{"formula": "PtInF6", "sg": "C2/m", "case": "two-dimensional (2D) nanosheet, 1 layer", "xc": "optB88-vdW", "cleavage energy [J m-2]": 0.48}